DFT results

Calculations on BaN$_{4}$ (space group Pnma, no. 62) with r2SCAN yield a width of the clear window above the lowest plasmon of 7.35 eV, a width of the hyperbolic range of photon energy of 0.18 eV, a chroma C* of 23, a lightness L* of 81, a redness a* of -9 and a yellowness b* of 21. With r²SCAN+rVV10, we obtain for Hg3SeS2 (space group Pnma) a formation energy of -0.18 eV/atom. Calculations on ZrGeAs (space group P4/nmm, no. 129) (spin-orbit: if heavy) with phonons alone in r²SCAN, at 300 K yield a phonon-limited resistivity at 300 K in r2SCAN, with any correction for spin-orbit coupling of 20.57 μΩ cm and a mean free path of electrons at 300 K in r2SCAN, with any correction for spin-orbit coupling of 8.5 nm. With r²SCAN+rVV10, we obtain for BaGa$_{2}$Si$_{2}$As$_{2}$ (space group R$\bar{3}$m, no. 166) a bulk modulus of 67 GPa. Calculations on K$_{2}$BaMo$_{2}$O$_{8}$ (space group R3m, no. 160) with r²SCAN+rVV10 yield a shear modulus of 22 GPa and a Young's modulus of 58 GPa. With r²SCAN, static, by perturbation theory, we obtain for NaSbP$_{2}$S$_{6}$ (space group P2$_{1}$, no. 4) a powder-averaged static d of 18.74 pm/V and a largest static d for like polarisations of 39.44 pm/V. Calculations on AlGe$_{2}$S$_{4}$ (space group Fd$\bar{3}$m, no. 227) with r²SCAN+rVV10 yield a calculated band gap of 0.00 eV. Calculations on Cs$_{3}$Al$_{3}$OSe$_{4}$S (space group P2$_{1}$/c, no. 14) with r2SCAN yield a volume of 31.8 Å³/atom.